Simulation summary

Calculations on a surface Zn atom (bonded to 3 O, and to N of the adsorbate; 1.6 Å below the adsorbate-free surface's top heavy atom) beside intact adsorbed NH3 on bare amorphous InGaZnO4 (coverage 0.86 per nm²) with HSE06 ΔSCF on r2SCAN+rVV10 geometries (remark: its lab check passed, but had no case like this; one small patch, and a learned potential made the glass; its calibration, in a metal, may not carry over) yield a binding energy Eb of the zinc 2p3/2 level with respect to the vacuum level of the surface without adsorbates (calibrated to one measured line) of 1027.66 eV.